DFT-PBEsol gives the (110) surface plane of GaInSe2 (P4/mmm, #123) (11.3 Å film) a work function φ of 4.40 eV. DFT-r2SCAN gives a (110) slab of AgCuPtZn (about 9 Å thick (on the ordered crystal's own axes), with Au for the outermost Ag) a work function φ of 4.99 eV.